{"compound": "clean Ge(001)-2×1", "system": "reaction InCl3(g) → InCl2* + Cl* (dissociative adsorption; the two halves go to neighbouring atoms of two dimers in one row) at whichever two nearby dimer atoms give the lowest path (bare Ge and bare Ge), 2.56 nm² cell", "method": "rev-vdW-DF2//r2SCAN+rVV10", "remark": "not checked against measurements", "adsorption energy before reaction (negative if bound) [eV]": -2.43}
{"compound": "monoclinic hafnium oxide", "space_group": "#14", "system": "tungsten–barium defect pair (W_Hf–Ba_Hf), charge +1, spin 1/2, about C1 symmetry, nucleus: Hf with 8 O at 2.02 to 2.88 Å, 2.17 Å from the atom with the most spin", "method": "r2SCAN on HSE06 geometries", "remark": "a lower, rearranged state exists; the isotropic part lacks core polarization", "¹⁷⁷Hf isotropic hyperfine parameter a_iso [MHz]": -10.0, "dipolar ¹⁷⁷Hf hyperfine coupling constant T (A∥ = a_iso + 2T) [MHz]": -0.60}
{"compound": "CH₃CHI on Ru(0001) with 1.3 dmpd nm⁻² preadsorbed", "system": "1.59 nm² cell, dmpd: 2,4-dimethylpentadienyl", "method": "optB88-vdW//rev-vdW-DF2", "remark": "the same calculation in rev-vdW-DF2 missed its lab check on clean surfaces", "formation energy relative to CH₄(g), HI(g) and H₂(g) [eV]": 0.45}
{"compound": "amorphous Al₂O₃ surface at a coverage of 7.2 F atoms per nm²", "system": "O atom (bonded to Ru, and to Al of the surface) of intact adsorbed RuO4, adsorbed at an areal density of 0.90/nm²", "method": "HSE06 ΔSCF on r2SCAN+rVV10 geometries", "remark": "not checked against measurements; one small patch, and a learned potential made the glass; the surface is metastable, as it has a lower form; less sure, as electrons probably drifted into a level that the hole pulls down", "O 1s BE shift (reference: O attached to Ru in RuO₄ vapor) [eV]": -0.29}
{"compound": "β-gallium oxide", "space_group": "#12", "system": "germanium–iron defect pair (Ge_Ga–Fe_Ga), ground-state configuration in each charge state", "method": "r2SCAN meta-GGA", "remark": "not checked against measurements", "relaxation volume ΔV_rel of the +1 charge state, Fermi energy at the valence band edge [Å^3]": 0.9, "defect relaxation volume in charge state +1 at EF = E_CBM [Å^3]": 8.1}
{"compound": "In-site-doped In₂O₃ (Ia-3) with [Se]/([Se] + [In]) = 3.12% (9.5×10²⁰ cm⁻³)", "system": "periodic array of neutral dopants, site beside 6 O, at the undoped r2SCAN lattice, site symmetry 1", "method": "r2SCAN meta-GGA", "remark": "not checked against measurements; another form is close in energy, and other methods may prefer it", "linear lattice strain per unit dopant concentration [Å^3]": 2.03, "computed bandgap shift caused solely by the dopants' lattice strain [eV]": -0.033}
{"compound": "nitrogen vacancy with an added fluorine atom near the interface of Si₃N₄ deposited on the polar faces of GaN", "system": "in the GaN, 6.0 Å away from interface 2 with Si₃N₄, nitrogen face (000-1)", "method": "HSE06 hybrid DFT", "remark": "one site in one model; shallow levels aren't counted", "stable charge state at the VBM of GaN [e]": 2, "thermodynamically stable charge state at EF = E_CBM in GaN [e]": 0.00}
{"compound": "organosilicate glass (SiCOH) with one methyl group to each Si (modelled as Si22C22O33H66)", "system": "reaction Si-O + H2S → Si-SH + H-O of one molecule with one Si-O bond, at one 1.63 Å bond picked for a low transition state, with the attacked Si bonded to 3 O and 1 C, and the leaving O to 2 Si at an angle of 132° to the bond", "method": "r2SCAN+rVV10", "remark": "the glass is a bond-switching model", "ΔZPE of the pre-reaction complex (vs. free molecule + bare glass) [eV]": 0.06, "zero-point contribution to the energy of reaction (referenced to the isolated molecule and pristine glass) [eV]": 0.13}
{"compound": "cubic silicon carbide", "space_group": "#216", "system": "P_C at the C core of the Lomer edge dislocation, Burgers vector 1/2⟨110⟩, line along ⟨110⟩, glide plane (001), core structure: 5/7 ring, one defect per 12.3 Å of line", "method": "r2SCAN meta-GGA", "remark": "this method missed its lab check in Si; the crystal between the cell's cores is strongly sheared", "binding energy to the dislocation (positive = attractive) at a Fermi level 0.34 eV above the VBM [eV]": 1.39, "binding energy to the dislocation (positive = attractive) at a Fermi level 1.66 eV above the VBM [eV]": 1.39}
{"compound": "amorphous In-Ga-Zn-O (In:Ga:Zn = 10:1:1)", "system": "O atom (bonded to 2 In and 1 Ga; 3.88 Å from the defect) at interstitial H (charge +1; as a hydroxyl; nearest metals In at 2.5 Å, In at 2.6 Å, In at 2.6 Å, In at 2.7 Å and In at 3.2 Å)", "method": "HSE06 on r2SCAN geometries", "remark": "such values missed their lab check; a learned potential made the glass", "¹⁷O quadrupolar coupling constant C_Q [MHz]": 4.27}
{"compound": "Na/In co-doped rocksalt ZnO with 8.33% Na and 8.33% In on the cation sites", "system": "fully relaxed Zn₄₀Na₄In₄O₄₈ supercell, one special quasi-random structure", "method": "r2SCAN+rVV10", "Bader charge of Zn (average) [e]": 1.33, "Bader charge of In (average) [e]": 1.91, "Bader charge of Na (average) [e]": 0.85, "Bader charge of O (average) [e]": -1.34}
{"compound": "reaction Al(CH3)3* → Al(CH3)2* + CH3* on Al-terminated γ-TiAl(110) precovered with 17.5 F per nm²", "system": "1.37 nm² surface supercell", "method": "harmonic transition-state theory on RPBE//rev-vdW-DF2", "remark": "the layer has a lower arrangement that the search missed; the barrier may be too high, as the path starts above the reactants' lowest state; the surface itself rearranges; the search may have missed a lower arrangement of the layer; may include a further rebuilding of the surface; any barrier to entering the layer is left out", "log10 of the reactive sticking coefficient at 300 °C, neglecting site blocking by the layer": -11.8}